formula, method, remark, result
SiH2Br2 on a ScSi(010) surface terminated by both Sc and Si atoms (indexed with c < a < b), rev-vdW-DF2, "an adsorbate has partly split; some starts fell apart, so it may be short-lived", "ΔE_ZPE,ads -0.05 eV; net adsorbate charge (Bader partitioning of the electron density) -1.50 e; work function shift on adsorption at 1 adsorbate per 1.16 nm² 0.97 eV; largest harmonic frequency of the adsorbed species 2050 cm⁻¹"
AlClF2 adsorbed on Al-terminated NiAl(100), rev-vdW-DF2, -, "ΔE_ZPE,ads 0.01 eV; net adsorbate charge (Bader partitioning of the electron density) -1.23 e; work function shift on adsorption at 1 adsorbate per 1.0 nm² 0.73 eV; largest harmonic frequency of the adsorbed species 535 cm⁻¹"
HF on the Al-terminated (110) surface of D0₂₃ ZrAl3, rev-vdW-DF2, "some starts fell apart, so it may be short-lived", "ΔE_ZPE,ads 0.02 eV; net adsorbate charge (Bader partitioning of the electron density) -0.18 e; work function shift on adsorption at 1 adsorbate per 1.47 nm² 0.07 eV; largest harmonic frequency of the adsorbed species 3046 cm⁻¹"
"AlCl3 adsorbed on the Al/Cu-terminated (001) surface of η2-CuAl, indexed with b < c < a", rev-vdW-DF2, -, "ΔE_ZPE,ads 0.01 eV; net adsorbate charge (Bader partitioning of the electron density) -0.47 e; work function shift on adsorption at 1 adsorbate per 1.23 nm² 0.66 eV; largest harmonic frequency of the adsorbed species 514 cm⁻¹"